Computed values

the reaction N2H4* → 2 NH2* on Ru(10-15) precovered with 1.2 dmpd per nm² (1.69 nm² cell, dmpd: 2,4-dimethylpentadienyl) was studied in optB88-vdW//rev-vdW-DF2 (remark: the same calculation in rev-vdW-DF2 missed its lab check on clean surfaces' barriers), where its Ea from the adsorbed reactant equals 0.35 eV and its ETS − E(separately adsorbed products) equals 2.79 eV.

Within rev-vdW-DF2, the reaction Ir(Me-amd)(CO)2* → Ir(CH3NC(CH3)NCH2)(CO)2* + H* on Ir(111) precovered with 11.2 Al per nm² (1.61 nm² cell, Me-amd: N,N'-dimethylacetamidinate) (remark: this method missed its lab check on clean surfaces' barriers; the surface itself rearranges; an adsorbed state may be short-lived; the barrier may be far too high, as the path may not begin at the reactant's lowest pose; the search may have missed a lower arrangement of the layer; only an estimate, as no saddle converged) is found to have an Ea from the adsorbed reactant of 1.43 eV.

Within rev-vdW-DF2, the reaction chd* → cyclo[CH2CHCHCHCHCH]* + H* on Rh(100) (chd: 1,3-cyclohexadiene) (remark: this method missed its lab check) is found to have an Ea from the adsorbed reactant of 0.18 eV and an ETS − E(gas-phase reactant) of -2.50 eV.

Within RPBE//rev-vdW-DF2, the reaction Cu(acac)2* → Cu(acac)* + acac* on Al-terminated θ-CuAl2(001) precovered with 1.1 acac per nm² (1.83 nm² cell, acac: acetylacetonate) (remark: it may split as it lands; the saddle has no imaginary mode on a rigid slab) is found to have an Ea from the adsorbed reactant of 0.04 eV.

the elementary step HCOOH(ad) → HCOO(ad) + H(ad) on acac-modified Mo(321) (ligand density 1.8 nm⁻²) (1.67 nm² cell, acac: acetylacetonate) was studied in optB88-vdW//rev-vdW-DF2 (remark: the same calculation in rev-vdW-DF2 missed its lab check on clean surfaces' barriers; the layer has a lower arrangement that the search missed), where its Ea from the adsorbed reactant equals 0.56 eV and its ETS − E(separately adsorbed products) equals 2.02 eV.

Within RPBE//rev-vdW-DF2, Ru(CH3C(O)CHC(CH2)O)* → Ru* + CH3C(O)CHC(CH2)O* on RuAl(110) (mixed Al/Ru termination) (remark: the saddle has no imaginary mode on a rigid slab) is found to have an Ea from the adsorbed reactant of 0.79 eV.